Computed values

fluorinated wurtzite ZnO(0001), with 5.6 bridging F per nm², recoil ejection of F from the surface, F sitting 0.01 Å below the top atom, 3-fold coordinated to substrate Zn, kicked straight out along the normal, lateral cell area 1.08 nm², 0 K
functional: r2SCAN molecular dynamics
remark: not checked against measurements; the fragment may still share charge with the slab where its flight was stopped; not converged with the k-mesh; from the kinematics of one elastic head-on hit from behind, so not a sputtering threshold
minimum He ion energy to give the threshold recoil: 9.38 eV
minimum Ne ion energy to give the threshold recoil: 5.40 eV
minimum Ar ion energy to give the threshold recoil: 6.17 eV
minimum Kr ion energy to give the threshold recoil: 8.95 eV
minimum Xe ion energy to give the threshold recoil: 12.2 eV
minimum electron energy to give the threshold recoil: 44.7 keV

(110)-oriented molybdenum with 21.5 × 10¹⁴ fluorine atoms/cm² added to its bare surface, recoil ejection of F from the surface, momentum imparted along the outward normal to the topmost atom, F, held to the surface by 1 F-Mo bond, 0.84 nm² surface cell at 0 K
functional: r2SCAN molecular dynamics
remark: this method missed its lab check on differences between elements' cohesive energies; from the kinematics of one elastic head-on hit from behind, so not a sputtering threshold
minimum He ion energy to give the threshold recoil: 9.72 eV
minimum Ne ion energy to give the threshold recoil: 5.59 eV
minimum Ar ion energy to give the threshold recoil: 6.39 eV
minimum Kr ion energy to give the threshold recoil: 9.27 eV
minimum Xe ion energy to give the threshold recoil: 12.6 eV
minimum electron energy to give the threshold recoil: 46.3 keV

rearranged form of bare monoclinic ZrO2(001), recoil ejection of O from the surface, kick along the outward normal to the O atom, which has 2 O-Zr bonds to the surface and is outermost, 1.07 nm² cell at 0 K
functional: r2SCAN molecular dynamics
remark: not checked against measurements; from the kinematics of one elastic head-on hit from behind, so not a sputtering threshold
minimum He ion energy to give the threshold recoil: 15.6 eV
minimum Ne ion energy to give the threshold recoil: 10.1 eV
minimum Ar ion energy to give the threshold recoil: 12.2 eV
minimum Kr ion energy to give the threshold recoil: 18.5 eV
minimum Xe ion energy to give the threshold recoil: 25.8 eV
minimum electron energy to give the threshold recoil: 68.3 keV

monoclinic HfO2(-111), initially bare, with O replaced by 2 Cl at 3.1 per nm², recoil ejection of Hf from the surface, out-of-plane outward kick to Hf, surface bonds 5 Hf-O and 1 Hf-Cl, 2.63 Å below the highest atom, 1.31 nm² cell, T 0 K
functional: r2SCAN molecular dynamics
remark: not checked against measurements; may be off, as the trajectory didn't conserve energy well; it probably has to squeeze past another atom; from the kinematics of one elastic head-on hit from behind, so not a sputtering threshold
minimum He ion energy to give the threshold recoil: 256 eV
minimum Ne ion energy to give the threshold recoil: 60.2 eV
minimum Ar ion energy to give the threshold recoil: 36.8 eV
minimum Kr ion energy to give the threshold recoil: 25.3 eV
minimum Xe ion energy to give the threshold recoil: 22.5 eV
minimum electron energy to give the threshold recoil: 934 keV

OCH3-functionalized α-cristobalite SiO2(101) at 4.9 nm⁻², recoil ejection of O from the surface, O sitting 3.31 Å below the top atom, 2-fold coordinated to substrate Si, kicked straight out along the normal, lateral cell area 1.63 nm², 0 K
functional: r2SCAN molecular dynamics
remark: not checked against measurements; from the kinematics of one elastic head-on hit from behind, so not a sputtering threshold
minimum He ion energy to give the threshold recoil: 18.3 eV
minimum Ne ion energy to give the threshold recoil: 11.9 eV
minimum Ar ion energy to give the threshold recoil: 14.3 eV
minimum Kr ion energy to give the threshold recoil: 21.7 eV
minimum Xe ion energy to give the threshold recoil: 30.2 eV
minimum electron energy to give the threshold recoil: 79.2 keV

initially clean asymmetric-dimer Ge(100)-p(2×2) with Cl added to a coverage of 12.5 × 10¹⁴ atoms/cm², recoil ejection of Cl from the surface, momentum imparted along the outward normal to the topmost atom, Cl, held to the surface by 1 Cl-Ge bond, 1.28 nm² surface cell at 0 K
functional: r2SCAN molecular dynamics
remark: this method missed its lab check on differences between elements' cohesive energies; from the kinematics of one elastic head-on hit from behind, so not a sputtering threshold
minimum He ion energy to give the threshold recoil: 12.5 eV
minimum Ne ion energy to give the threshold recoil: 4.92 eV
minimum Ar ion energy to give the threshold recoil: 4.57 eV
minimum Kr ion energy to give the threshold recoil: 5.44 eV
minimum Xe ion energy to give the threshold recoil: 6.79 eV
minimum electron energy to give the threshold recoil: 68.9 keV